Within r2SCAN meta-GGA, a nearest-neighbor Be_B–Be_B pair in c-boron nitride (charge 0, atom: N with 3 B at 1.52 to 1.54 Å and 1 Be at 1.62 Å, 1.6 Å from the defect) (remark: the ground state's spin is unsure) is found to have a net Bader charge on N in the ground state of -2.23 e and a Bader charge difference Δq of N (defective minus pristine crystal) of -0.04 e.
The point defect Wᵢ in α-gallium mononitride (charge 0, atom: N with 1 W at 1.81 Å and 2 Ga at 1.86 to 1.98 Å, 1.8 Å from the defect) was studied in r2SCAN meta-GGA (remark: metastable, as the same atoms form a lower defect), where its net Bader charge on N in the ground state equals -1.44 e and its Bader charge difference Δq of N (defective minus pristine crystal) equals 0.17 e.